rev-vdW-DF2 gives the reaction SiH2N(C(CH3)(NCH(CH3)2))(CH(CH3)2)* → SiHN(C(CH3)(NCH(CH3)2))(CH(CH3)2)* + H* on Co(0001) (remark: not checked against measurements) a ΔrE for separately adsorbed species of -0.19 eV.

optB88-vdW//PBE0-D3(BJ) gives the gas-phase reaction CH3CH(CH3)NH2 → CH3CHCH2 + NH3 (remark: the same calculation in ωB97M-V missed its lab check on main-group barriers) a ΔH‡ at 298 K for one step of 265.4 kJ mol⁻¹.

r²SCAN+rVV10 + harmonic transition-state theory on rescaled r²SCAN geometries and vibrations gives P hopping between interstitial positions in Cu (Fm-3m, No. 225) (remark: not checked against measurements; most of the impurity would be trapped at vacancies, so a measured diffusivity would be lower) a log₁₀ D (D in m²/s) at 100 °C of -15.6, a log₁₀ D (D in m²/s) at 400 °C of -11.8, a log₁₀ D (D in m²/s) at 800 °C of -10.0, an Arrhenius activation energy Ea of diffusion at 400 °C of 0.63 eV and a log₁₀[D₀/(m² s⁻¹)] at 400 °C of -7.0.

ωB97M-V/C-PCM//B3LYP-D4 predicts that H3O⁺-promoted acid hydrolysis of the Si–N bond at the Si(NH2)2-NH unit of the silicon nitride model ring Si(NH2)2NH(SiH2NH)2 in water (associative pathway, 3 additional explicit waters, etchant concentration 1 mol/L) (remark: this method missed its lab check) has a Gibbs energy ΔG at 25 °C of the third intermediate (an adduct) referenced to infinitely separated reactants of -55.4 kJ mol⁻¹, a ΔG_IM4 relative to the sum of the isolated reactants (adduct, T = 25 °C) of 12.4 kJ mol⁻¹, a Gibbs free energy at 25 °C of adduct intermediate Int5 referenced to the infinitely separated reactants of -2.0 kJ mol⁻¹, a TS6 Gibbs energy vs. free reactants (Si-N bond rupture, 25 °C) of -1.9 kJ mol⁻¹ and a ΔG of the product complex vs. separated reactants (25 °C) of -112.7 kJ mol⁻¹.

ωB97M-V//ωB97X-D3(BJ) predicts that the gas-phase dissociation ScCl2(NEtMe) → ScCl2 + NEtMe (remark: not checked against measurements) has a bond cleavage energy at 0 K of 3.78 eV.

r²SCAN-D4//PBE0-D3(BJ) gives the gas-phase reaction AlH2(CH3) → Al(CH3) + H2 (remark: the same calculation in ωB97M-V missed its lab check) a heat of reaction, ΔH, at 298 K of 129.2 kJ mol⁻¹.

optB88-vdW//rev-vdW-DF2 predicts that RuHCl(CO)3* → RuCl(CO)3* + H* on Ru(0001) (remark: the same calculation in rev-vdW-DF2 missed its lab check; a ligand is bound by another atom than usual) has an intrinsic activation energy of the surface step, from the adsorbed reactant of 0.28 eV.

G₀W₀@r²SCAN + r²SCAN relaxation energies predicts that Zr_B in c-BN (remark: not converged with the cell's size; less sure for a partly filled d or f shell; the host's gap may be too narrow; not checked against measurements) has an E(0/+1) - E_VBM of 5.14 eV.

r²SCAN predicts that a Si dangling bond (backed by three Si, a model of the Pb1 centre) with added H near the interface of nitrided SiO2 on Si(001) (0.6 Å into the Si from interface 2) (remark: one site in one model; shallow levels aren't counted; a lower structure may be missing) has a stable charge state throughout the Si band gap of 0.00 e.

r²SCAN on r²SCAN+rVV10 geometries gives a 180° ferroelectric domain wall lying in the (10-10) plane of wurtzite Zn0.917Mg0.083O (IDB* boundary (zigzag), random-alloy model with 216 sites, one configuration only) (remark: not checked against measurements) a γDW of 165 mJ/m² and a mean energy barrier for one-step propagation of a planar domain wall of 232 mJ/m².

LDA on r²SCAN+rVV10 geometries gives substitutional Sc on the Li site at the 180° (11-20) domain wall of LiNbO3 (R3c) (wall of Y type, charge +2, defect at (0.25, 0.25, 0.25) in the non-polar parent phase's rhombohedral cell, coverage of one defect per 82 Å² of wall) (remark: not checked against measurements; uncorrected for its images' field, which can attract the wall) an Eb to the domain wall (positive if attractive) of 0.019 eV and an absolute value of the defect energy difference between the two domains of 0.002 eV.

HSE06 (partly with r²SCAN force constants) + T-matrix and Boltzmann transport predicts that As_In in c-In2O3 (In site with S6 symmetry, charge state +2, free-carrier scattering neglected, defect concentration 1 × 10²⁰ cm⁻³) (remark: the same calculation in r2SCAN missed its lab check on dopants that give free carriers; the defect's scattering is probably a little low) has a κL reduction at 300 K of 7.6 % and an increase in inverse thermal conductivity at 300 K of 6.5 m K/kW.

PBEsol on r²SCAN+rVV10 geometries gives Ti-site-substituted CaTiO3 in the perovskite structure (7 Hf per 8 f.u.) (one quasi-random supercell, stress: none, space group: P-1, pseudocubic axes: a ≤ b ≤ c) (remark: this method missed its lab check) an electronic contribution to the permittivity along a of 4.59, a clamped-ion permittivity along the b axis of 4.64 and an electronic (ion-clamped) permittivity along c of 4.66.

detailed balance with unit sticking on optB88-vdW//rev-vdW-DF2 gives CH3NCNCH3 adsorbed on Si-terminated CoSi2(111) (remark: the same calculation in rev-vdW-DF2 missed its lab check on binding energies) a log10 k_des (s⁻¹) at 200 °C of -5.9, a log10 k_des (s⁻¹) at 300 °C of -1.6 and a log10 k_des (s⁻¹) at 400 °C of 1.4.

harmonic transition-state theory on RPBE//rev-vdW-DF2 predicts that the reaction SiHF* → SiH* + F* on Si-terminated NiSi2(111) has a log10(kf/s⁻¹) at 200 °C of 4.7, a log10(kf/s⁻¹) at 300 °C of 6.1, a log10(kf/s⁻¹) at 400 °C of 7.1 and a log10 of the site-normalized backward rate constant in s⁻¹ at unit coverages, 300 °C of 3.8.

rev-vdW-DF2 gives the band of the Mo-Cl stretch of Cl bonded to Mo (mixed with the skeletal bend at Mo bonded to Cl and three O; one mode per cell) at the reacting site after the step O-H* + MoO2Cl2 → O-MoO2Cl* + HCl on germanium (100)-(2×1) surface with one OH group and one hydrogen atom per dimer and the groups lined up on one side of the row (computational cell 1.3 nm² in area) (remark: not checked against measurements; the product may have lower forms) an infrared band strength per cell for out-of-plane polarisation of 25 km/mol.

PBEsol predicts that Ga-substituted perovskite SrHfO3 (1 Ga_Hf + 1 H_i per 8 f.u.) (minimum-energy configuration among those sampled, fully optimized, P1 symmetry, a ≤ b ≤ c in pseudocubic notation, monodomain, clamped-cell response at 0 K) (remark: not checked against measurements) has a differential permittivity along c averaged over fields from −1 to +1 MV/cm of 31.7, a polarization change ΔP from 0 to 1 MV/cm along the stiffer of the ±c directions of 2.72 μC cm⁻², a stored energy per unit volume at 1 MV/cm applied along c in the stiffer sense of 1.36 J/cm³, a P(1 MV/cm) − P(0) along c in the softer sense of 2.73 μC cm⁻² and an energy stored per unit volume at 1 MV/cm with the field along c in the more easily polarised sense of 1.36 J/cm³.

r²SCAN+rVV10 predicts that a wurtzite GaN(0001) capacitor with short-circuited Rh(111) electrodes (8 cation layers, fcc rhodium pseudomorphic to the film, single ferroelectric domain, abrupt junctions) (remark: not checked against measurements) has a ratio of the out-of-plane polarization in the middle of the film to that of the bulk of 100 %.

a collision-limit estimate on CCSD(T)//PBE0-D3(BJ) predicts that the gas-phase reaction TaF4(hmds) → TaF4 + hmds (hmds: bis(trimethylsilyl)amido) (remark: not checked against measurements) has an upper-limit estimate of log10(k∞ / s⁻¹) at T = 200 °C of -28.2, an upper-limit estimate of log10(k∞ / s⁻¹) at T = 300 °C of -19.6 and an upper-limit estimate of log10(k∞ / s⁻¹) at T = 400 °C of -13.5.

r²SCAN predicts that a-InZnO_x (In:Zn = 1:5) (remark: a learned potential made the glass; not checked against measurements) has an average electron effective mass of 0.193 m_e.

rev-vdW-DF2 gives H2* + Br* → HBr* + H* on TaSi2 (10-12), Si-terminated surface (remark: this method missed its lab check; a lower path, on which other bonds change too, may exist) an Ea relative to separately adsorbed reactants of 1.26 eV.

r²SCAN+rVV10 gives the etch step (*N)2(*NH)Si(NH2) + HF(g) + HF(g) → (*N)(*NH)SiF(NH2) + *NH + HF(g) (HF breaking the Si-N back bond (to *N), with a second HF as the proton's relay) on a-Si3N4 surface model with 4.3 NH2 sites and 4.3 NH sites per nm² (Si site, reactant r(Si-N) = 1.71, 1.71, 1.81, 1.85 Å, rupture of the 1.81 Å bond, A_cell = 1.16 nm²) (remark: not checked against measurements; its edge-sharing tetrahedra may be unusually reactive; one patch of a glass that a learned potential made; one site of one small amorphous model; the surface is metastable, as it has a lower form) an E_rxn (non-interacting products minus non-interacting reactants) of -1.22 eV and a ΔE (separated reactants → adsorbed products) of -1.81 eV.

ωB97M-V/SMD//B3LYP-D4 with no outer waters predicts that [TaO(C2H4NO2)(OH)2(H2O)] in water (distorted octahedral, singlet, ligand bound by 1 amine N and 1 carboxyl O; ligand, in any protonation state: glycinate) has a Ta charge in Knizia's intrinsic atomic orbital scheme of 1.88 e, an intrinsic atomic orbital charge on the glycinate ligand of -0.39 e, a q_IAO(H2O ligand) of 0.14 e, an IAO charge on the oxo ligand of -0.78 e, a mean q_IAO per OH ligand of -0.42 e and a maximum hydrogen IAO charge of 0.435 e.

rev-vdW-DF2//r²SCAN+rVV10 gives the reaction O-H* + Ru(cymene)(chd) → O-Ru(chd)(cymene·H)* (Ru(cymene)(chd) = (1,3-cyclohexadiene)(p-cymene)ruthenium) at a full inhibitor layer of acetic acid (bound by AcOH + OH* → C2H3O2* + H2O; 0.7 per nm²) on SiOCH, modeled as methylated amorphous SiO2 with 2.8 Si-CH3 and 1.4 OH per nm² (1.45 nm² of surface per supercell) (remark: not checked against measurements; an unconfirmed saddle; one patch of a glass that a learned potential made; the slab may have a lower form) a transition-state energy referenced to the reactants at infinite separation of 1.40 eV, a transition-state energy relative to the adsorbed state of 2.09 eV and a TS energy on the inhibited surface relative to that on the uninhibited surface, each at its best site of 0.63 eV.